Task: estimate the r²SCAN+D3(BJ)-ATM result for a neutral Sr self-interstitial (Sr_i) in trigonal SrRh2O6 in P-31m (27-atom cell).
Answer: density of states within about 0.4 eV of the Fermi level 0.453 states/eV per atom, spin polarisation near the Fermi level -47.76 %, net spin moment of the cell 9.953 μB and largest spin moment on one atom 0.818 μB

Task: estimate the HSEsol result for a Mo-on-Al substitution (MoAl) in L10 titanium monoaluminide (1 in 16).
Answer: density of states within about 0.4 eV of the Fermi level 0.588 states/eV per atom

Task: estimate the GGA-PBEsol result for a neutral Cu monovacancy (VCu) in rhombohedral Ba2AgCu in R3m (28-atom cell).
Answer: density of states within about 0.4 eV of the Fermi level 0.793 states/eV per atom

Q: What does GGA-PBEsol give for Ni substituting for Pd (site 1 of 2) in Pd4Al in P213 (3.12% Ni)?
A: The density of states within about 0.4 eV of the Fermi level is 0.735 states/eV per atom.

Task: estimate the HSE result for a neutral Al monovacancy (VAl) in orthorhombic In2Al2NAs3 in Amm2 (32-atom cell).
Answer: density of states within about 0.4 eV of the Fermi level 0.219 states/eV per atom

Task: estimate the HSE result for a Zr-on-Ti substitution (ZrTi) (site 1 of 2) in rhombohedral Ti4MoC5 in R-3m (25% Zr).
Answer: density of states within about 0.4 eV of the Fermi level 0.187 states/eV per atom

Task: estimate the HSE result for Cd substituting for Mg in Mg3La4 in Cmmm (1 in 12).
Answer: density of states within about 0.4 eV of the Fermi level 1.113 states/eV per atom

Task: estimate the r²SCAN result for β-Ti3Au in Pm-3n.
Answer: density of states within about 0.4 eV of the Fermi level 0.977 states/eV per atom

Task: estimate the HSE result for a Se-on-S substitution (SeS) (3-fold site) in cubic Bi5S8 in F-43m (1 in 16) (remark: doubtful: the cell's symmetry or starting geometry may have kept it from a lower structure).
Answer: density of states within about 0.4 eV of the Fermi level 0.230 states/eV per atom

Task: estimate the HSE result for a Mn-on-Mo substitution (MnMo) (14-fold site) in monoclinic Mo5Al3 in C2/c (1 in 20).
Answer: density of states within about 0.4 eV of the Fermi level 0.417 states/eV per atom, spin polarisation near the Fermi level 10.31 %, net spin moment of the cell 3.338 μB and largest spin moment on one atom 3.535 μB

Task: estimate the HSE result for an As-on-Sn substitution (AsSn) in hexagonal Pt2SnSi2 in P63/mmc (1 in 8).
Answer: density of states within about 0.4 eV of the Fermi level 0.269 states/eV per atom

Q: What does HSE give for neutral antisite Al on the Sn sublattice (AlSn) (site 3 of 3) in tetragonal Sr2Ag3AlSn4 in P-4m2 (30-atom cell)?
A: The density of states within about 0.4 eV of the Fermi level is 0.243 states/eV per atom.